First-principles data

SOGGA run on SrThCl₆(10-10) surface [R-3, #148], t_film = 9.8 Å finished: VBM depth below vacuum = 6.64 eV
PBEsol+DMFT run on Ni₅Si(010) surface [Cmmm, #65], t_film = 10.2 Å finished: max. long-lived d moment (PM state) = 0.245 Bohr magnetons, largest instantaneous d-shell magnetic moment = 1.008 Bohr magnetons, ratio of the quasiparticle effective mass to the band mass = 1.830